Computed values

1. Ga₂Ge₂S₇ (#36): r²SCAN net magnetization 0.00 μB per atom